Measurements on unstrained URuGa (ZrNiAl type, P-62m) find a band gap of 0 eV (a metal, no gap). We ran AM05 on URuGa (space group P-62m, No. 189) (under uniaxial strain of +2.25% in the [0001] direction) and found that its calculated band gap is 0.0 eV. When CaCu2Ga (space group R-3m, No. 166) (lattice fixed to that of CaCu2Al) is calculated with PBEsol+D3(BJ), the calculated band gap is 0.0 eV. When C10H34N4Na2O22P4 (space group P-1) is calculated with rVV10 (remark: doubtful: the cell isn't fully relaxed), the calculated band gap is 4.1 eV. We ran SCC-DFTB+LJ (tight binding) on C28H16S2 (space group P2_1/c, No. 14) (P = 1.5 GPa) and found that its calculated band gap is 2.1 eV.